crystal; space group; system; functional; Seebeck coefficient at 300 K (doping 1e+18 per cm³) [μV/K]; Seebeck coefficient at 300 K (doping 1e+19 per cm³) [μV/K]; Seebeck coefficient at 300 K (doping 1e+20 per cm³) [μV/K]; Seebeck coefficient at 300 K (doping 1e+21 per cm³) [μV/K]
Ba3CaSe4; Cmmm, #65; electrons as charge carriers; HSE06 with spin–orbit coupling; -465; -276; -121; -31
NbCoSn; F-43m, #216; electrons as charge carriers; HSE06 with spin–orbit coupling; -586; -389; -199; -64